Simulation summary

## a-ZrO2 between two TiN(001) contacts (5.2 extra O/nm²), Ti atom (bonded to 5 N at 2.03 to 2.16 Å and 1 O at 2.19 Å; bonded to the added O; 2.1 Å into the electrode from the electrode's outer plane) at O on N's site (4.3 Å into the electrode from the electrode's outer plane) in a stack
PBEsol ΔSCF on r²SCAN geometries results
remark: atoms' shifts narrowly missed their lab check; one small model of the interface
core-level Ti 2p binding-energy shift (relative to the same atom without the defect): 0.10 eV
initial-state part of the Ti 2p shift (relative to the same atom without the defect): 0.20 eV
final-state (screening) part of the Ti 2p shift (relative to the same atom without the defect): -0.10 eV